## rubidium silver fluoride (RbAg2F5) in No. 15
r²SCAN shifted to the HSE06 gap results
calculated E_onset − E_g: 0.00 eV
photon energy hν at the 10 per micron onset of direct absorption: 2.54 eV
optical absorption coefficient for vertical transitions at a wavelength of 589 nm: 0.00 per μm
ideal solar conversion efficiency of a 0.5 micron thick PV cell without phonon-assisted absorption: 11.8 %

## UHf2Se6 in C2/m
r²SCAN+rVV10 results
formation enthalpy: -1.5 eV atom⁻¹

## thallium cadmium vanadium bromide (TlCdVBr6) in No. 5
r²SCAN+U+rVV10 results
conduction-band effective mass: 7.30 m_e

## strontium lanthanum telluride (Sr2LaTe3) in No. 164
r²SCAN+rVV10 results
nearest-neighbour La–Te distance: 3.27 Å
nearest-neighbour Sr–Te distance: 3.30 Å

## sodium manganese chloride (Na3MnCl6) in No. 14
r²SCAN+U results
conduction-band effective mass: 20.00 m_e

## niobium rhodium telluride (NbRhTe5) in No. 63
r²SCAN+rVV10 results
average atomic basin volume of rhodium from Bader analysis: 17.6 Å^3
average atomic basin volume of niobium from Bader analysis: 14.6 Å^3
average atomic basin volume of tellurium from Bader analysis: 31.5 Å^3

## C1b MnPtSn
r2SCAN results
wavelength of the reflectance dip: 600 nm
reflectance at the dip: 22 %

## BiN2F5 in No. 71
r²SCAN+rVV10 results
electron effective mass along a: 0.98 m_e
effective electron mass in the c direction: 2.0 m_e
effective electron mass in the b direction: 2.8 m_e